When an O vacancy with added H near the interface of amorphous ZrO2 on amorphous Al2O3 (0.1 Å into the amorphous Al2O3 from interface 1) is calculated with r²SCAN (remark: one site in one model; the defect moves or rebonds away from this site; not checked against measurements), the Eb (positive if bound) vs. interstitial H 5.8 Å into amorphous ZrO2, EF at the conduction band minimum of amorphous ZrO2 is 0.05 eV.